Ti(PO4)F [C2/c] | DFT-r2SCAN | frequency of the highest polar LO mode 1214 cm^-1
Bi2O2S [P-3m1, No. 164] | DFT-r2SCAN | frequency of the highest polar LO mode 491 cm^-1
Ca2Pb [Pnma, No. 62] | DFT-r2SCAN | frequency of the highest polar LO mode 190 cm^-1
MnSe3O9 [Cc, No. 9] | r2SCAN+U and HSE06 | frequency of the highest polar LO mode 997 cm^-1
C2H10N2Nd2O16S4 [P-1, No. 2] | r2SCAN and r2SCAN+rVV10 | frequency of the highest polar LO mode 3366 cm^-1
Ba2As6O11 [P1, No. 1] | DFT-r2SCAN | frequency of the highest polar LO mode 852 cm^-1
Ba3Zr2TiO9 [P-3m1, No. 164] | DFT-r2SCAN | frequency of the highest polar LO mode 786 cm^-1
PtGeS [Pca21] | DFT-r2SCAN | frequency of the highest polar LO mode 364 cm^-1
C13H9MnNO5 [Imma, No. 74] | r2SCAN+rVV10 and HSE06 (remark: has imaginary modes) | frequency of the highest polar LO mode 3267 cm^-1
Ti2V4O9 [P-3c1, No. 165] | r2SCAN+U and HSE06 | frequency of the highest polar LO mode 726 cm^-1
defect chalcopyrite HgAl2Te4 | r2SCAN and r2SCAN+rVV10 | frequency of the highest polar LO mode 338 cm^-1
MoF3 [R-3c, No. 167] | r2SCAN+U and HSE06 | frequency of the highest polar LO mode 633 cm^-1
NH3 [P2_13, No. 198] | r2SCAN and r2SCAN+rVV10 | frequency of the highest polar LO mode 3519 cm^-1
BiMnS2Cl [Pnma] | r2SCAN and PBEsol+U | frequency of the highest polar LO mode 319 cm^-1
In2SnTe4 [I-4, No. 82] | r2SCAN and r2SCAN+rVV10 | frequency of the highest polar LO mode 182 cm^-1
melilite-type Y2Be2SiO7 | DFT-r2SCAN | frequency of the highest polar LO mode 1101 cm^-1
Gd3BiO7 [P-1, No. 2] | r2SCAN and HSE06 | frequency of the highest polar LO mode 648 cm^-1
Mg14FeCrO16 [Pmmm, No. 47] | r2SCAN+U and HSE06 | frequency of the highest polar LO mode 711 cm^-1
C5H9ErN2O8 [C222_1, No. 20] | r2SCAN and r2SCAN+rVV10 | frequency of the highest polar LO mode 3478 cm^-1
KSrNb2O6F [Immm, No. 71] | DFT-r2SCAN | frequency of the highest polar LO mode 948 cm^-1
sphalerite-type CdSe | r2SCAN and r2SCAN+rVV10 | frequency of the highest polar LO mode 206 cm^-1 [observed: zone-centre LO phonon = 209 cm⁻¹ (zincblende, 300 K)]
TlCd(NO2)3 [R3, No. 146] | DFT-r2SCAN | frequency of the highest polar LO mode 1383 cm^-1
orthorhombic CuNb2O6 | PBEsol+U | frequency of the highest polar LO mode 901 cm^-1
ZnIr2Se4 [Fd-3m, No. 227] | DFT-r2SCAN | frequency of the highest polar LO mode 251 cm^-1
Sr(N3)2 [Fddd, No. 70] | DFT-r2SCAN | frequency of the highest polar LO mode 2247 cm^-1
alpha-CsHF2 [I4/mcm] | DFT-r2SCAN | frequency of the highest polar LO mode 1602 cm^-1
perovskite CsCaH3 [Pm-3m] | DFT-r2SCAN | frequency of the highest polar LO mode 1121 cm^-1
Cu3NbTe2S2 [Cmm2, No. 35] | DFT-r2SCAN | frequency of the highest polar LO mode 426 cm^-1
K2TeO3 [P-3, No. 147] | DFT-r2SCAN | frequency of the highest polar LO mode 772 cm^-1
Pb2TeO5 [C2/c, No. 15] | DFT-r2SCAN | frequency of the highest polar LO mode 706 cm^-1
metanatrolite (Na2Al2Si3O10) [C2] | DFT-r2SCAN | frequency of the highest polar LO mode 1134 cm^-1
ScZrMoO6 [P4_2nm, No. 102] | r2SCAN+U and HSE06 | frequency of the highest polar LO mode 808 cm^-1